Simulation summary

Compound; Symmetry; System; Method; Remark; Result
AlIn3Cu4O8; P2/m, #10; uniaxial strain ∥ [001]: -0.5%; DFT (r2SCAN); -; "longest distance from Cu to its first shell of neighbours 1.844 Å; mean transverse strain 0.197 %"
Cu7InO4; C2/m, #12; (001) in-plane biaxial strain of -1%; DFT (r2SCAN); -; longest distance from Cu to its first shell of neighbours 1.850 Å
ZrCu; Cm, #8; (010) in-plane biaxial strain of -3%; DFT-PBE; -; "longest distance from Cu to its first shell of neighbours 3.172 Å; strain normal to the (010) plane 3.070 %"
Cu3Au7; C2, #5; (100) in-plane biaxial strain of +1.5%; DFT-PBE; doubtful; longest distance from Cu to its first shell of neighbours 3.004 Å
InCu2ScO4; C2/m, #12; uniaxial strain ∥ [001]: +2%; DFT-PBEsol; doubtful; longest distance from Cu to its first shell of neighbours 1.823 Å
Ni2CuAl3; Pm; -0.75% biaxial strain in the (100) plane; DFT-PBEsol; -; "longest distance from Cu to its first shell of neighbours 2.769 Å; strain normal to the (100) plane 0.913 %"
Cu2Mg; I4/mmm, #139; +3% uniaxial deformation along [100], cell otherwise fixed; DFT-PBE; doubtful; longest distance from Cu to its first shell of neighbours 3.219 Å
Ag3Cu3Sn2; Pmm2; +0.75% biaxial strain in the (100) plane; DFT (LDA); -; "longest distance from Cu to its first shell of neighbours 3.102 Å; strain normal to the (100) plane -0.927 %"
AuCuIn; Cmcm; -2% biaxial strain in the (001) plane; DFT-PBE; -; "longest distance from Cu to its first shell of neighbours 2.870 Å; strain normal to the (001) plane 2.156 %"
Ag5CuSn2; Pmm2; -3% uniaxial strain along [100]; DFT-PBEsol; -; "longest distance from Cu to its first shell of neighbours 3.049 Å; mean transverse strain 1.292 %"
Cu7AgO4; P2/m, #10; (010) in-plane biaxial strain of -0.75%; DFT-PBEsol; -; "longest distance from Cu to its first shell of neighbours 1.845 Å; strain normal to the (010) plane 1.361 %"
CuAgS; Pnma, #62; uniaxial strain ∥ [010]: +1.5%; DFT-PBE; -; "longest distance from Cu to its first shell of neighbours 2.345 Å; mean transverse strain -0.517 %"
CuTi; Amm2, #38; uniaxial strain ∥ [100]: -1%; DFT (r2SCAN); -; "longest distance from Cu to its first shell of neighbours 2.861 Å; mean transverse strain 0.324 %"
BiZnCu6; Pmm2, #25; (010) in-plane biaxial strain of -1%; DFT (r2SCAN); -; "longest distance from Cu to its first shell of neighbours 3.328 Å; strain normal to the (010) plane 1.935 %"
MnCuO2; P-1, #2; (100) in-plane biaxial strain of +1.2%; DFT-PBEsol; -; "longest distance from Cu to its first shell of neighbours 1.835 Å; strain normal to the (100) plane -1.262 %"
Cu2NiCo2; Imm2, #44; (010) in-plane biaxial strain of -0.5%; DFT-PBEsol; -; "longest distance from Cu to its first shell of neighbours 2.508 Å; strain normal to the (010) plane 0.648 %"
Cu2Au3Pd2Si3; P2/m, #10; uniaxial strain ∥ [010]: -0.8%; DFT-PBEsol; -; "longest distance from Cu to its first shell of neighbours 2.814 Å; mean transverse strain 0.341 %"
Cu2SrBaO4; Amm2, #38; uniaxial strain ∥ [100]: +1.6%; DFT-PBE; -; "longest distance from Cu to its first shell of neighbours 2.066 Å; mean transverse strain -0.363 %"
epsilon-Cu3Sn; Pmmn; +1.5% biaxial strain in the (001) plane; DFT (LDA); -; "longest distance from Cu to its first shell of neighbours 2.861 Å; strain normal to the (001) plane -2.071 %"
Cu2H2OS; Pm; +0.8% biaxial strain in the (001) plane; DFT-PBE; -; "longest distance from Cu to its first shell of neighbours 2.351 Å; strain normal to the (001) plane -1.298 %"
Al2CuRu; Amm2, #38; (001) in-plane biaxial strain of -2%; DFT-PBEsol; -; "longest distance from Cu to its first shell of neighbours 3.111 Å; strain normal to the (001) plane 2.641 %"
In3Ag5Cu2; Pm, #6; at p = 1.5 GPa; DFT-PBE; -; "longest distance from Cu to its first shell of neighbours 3.087 Å; change in volume -2.218 %"
Cu8SbAs3; Amm2, #38; (010) in-plane biaxial strain of +0.5%; DFT (r2SCAN); -; "longest distance from Cu to its first shell of neighbours 2.774 Å; strain normal to the (010) plane -0.526 %"
SnMnCu2; Cmcm, #63; (100) in-plane biaxial strain of -1.5%; DFT (r2SCAN); -; "longest distance from Cu to its first shell of neighbours 3.075 Å; strain normal to the (100) plane 1.455 %"